Calculated properties

- Ho3AlC3 (#51): r²SCAN density ρ 7.58 g/cm^3, energy relative to competing phases -8 meV atom⁻¹, density of states at the Fermi level 0.28 per eV per atom
- SrAg9Al2 (I41/amd), (100) surface: r²SCAN surface energy 1.0 J/m2